Calculated properties

Compound & Space group & Theory & Remark & ΔH$_{mix}$ relative to HoCsSe$_2$ (R$\bar{3}$m) and YCsSe$_2$ (R$\bar{3}$m) [meV/atom] \\
\hline
YHo$_2$Cs$_3$Se$_6$ & C2/m & r²SCAN & not the ground state; doubtful: it includes the strain energy of another functional's geometry & 7.177 \\